DFT results

the gas-phase ion-pair formation e⁻ + Si(CH2SiMe3)(OMe)3 → Si(OMe)3⁻ + CH2SiMe3⁺ (rearranged) + e⁻ by r2SCAN-D4//ωB97X-D3(BJ) (remark: not checked against measurements) -> thermochemical threshold energy at 0 K 9.21 eV
β-ZrF4(100) carrying one extra ZrF4 formula unit, reaction Zr(py)2* + 4 F* → ZrF4(py)2(g) (py = pyridine) at the added Zr atom (originally bonded to 6 F), A = 1.54 nm² per surface cell by r2SCAN+rVV10 (remark: not checked against measurements; a state may be metastable; crowded by its periodic images) -> desorption energy of the etch product 2.99 eV
gaseous InF3(C2H4), name: (ethylene)trifluoroindium by ωB97X-D3(BJ) -> Hirshfeld charge on the In atom 0.81 e, Hirshfeld charge on each F atom -0.36 e, Hirshfeld charge on the ethylene ligand 0.26 e
amorphous In-Ga-Zn oxide (In:Ga:Zn = 1:1:2), O atom (of a hydroxyl; neighbours Zn at 1.97 Å (which has 4 O), In at 2.13 Å (6 O); H at 0.986 Å; 0.99 Å from the defect) at interstitial H (charge +1; as a hydroxyl; nearest metals Zn at 2.6 Å, In at 2.6 Å, In at 2.8 Å, Zn at 2.8 Å and Ga at 3.0 Å) by HSE06 on r2SCAN geometries (remark: such values missed their lab check; a learned potential made the glass) -> quadrupole coupling C_Q of ¹⁷O 6.80 MHz, field-gradient asymmetry η 0.56
amorphous In-Ga-Zn oxide (In:Ga:Zn = 10:1:1), In atom (bonded to 5 O at 2.08 to 2.43 Å), defect-free, quenched sample 3 by HSE06 on r2SCAN geometries (remark: such values missed their lab check, which had only other elements; a learned potential made the glass) -> quadrupole coupling C_Q of ¹¹⁵In -247 MHz
Ruddlesden-Popper Sr2TiO4 with 1 Zr for Ti in 4 formula units, stress-free, space group P4/m, the ideal Ruddlesden-Popper cell's axes a ≤ b, single domain at 0 K and fixed strain by DFT-PBEsol (remark: the same calculation in r2SCAN+rVV10 missed its lab check) -> permittivity between fields of ±1 MV/cm (along b) 91.3, polarization induced by 1 MV/cm (along b) 7.99 μC/cm², energy density stored at 1 MV/cm (along b) 3.41 J/cm³
non-crystalline InGaZnO4 formed by cooling at 3 kelvin per picosecond, metal with a share of the trapped electrons at an O vacancy holding one H (charge -1; with two electrons trapped on metals) by HSE06 ΔSCF on r2SCAN geometries (remark: not checked against measurements; a learned potential made the glass; some sites may ionize in a larger cell; some sites include a lasting rearrangement of the glass; most sites are probably less stable than at charge +1) -> scatter (1σ) of the core-level In 3d binding-energy shift (over 16 sites where that is In) 0.20 eV
methylated a-SiO2 representing SiOCH, with surface densities of 2.8 nm⁻² for Si-CH3 and 1.4 nm⁻² for OH, reaction [C8H17O3P]H* + Ru(EtCp)2 → [C8H17O3P]Ru(EtCp)* + EtCpH (Ru(EtCp)2 = bis(ethylcyclopentadienyl)ruthenium) at a full inhibitor layer of octylphosphonic acid (bound by OctPO3H2 + OH* → PC8H18O3* + H2O; 0.7 per nm²), slab cell with a surface area of 1.45 nm² by ωB97M-V//r2SCAN+rVV10 (remark: not checked against measurements; one patch of a glass that a learned potential made; the separated products may be too high; the slab may have a lower form) -> reaction energy (from the separated reactants to the separated products) 2.03 eV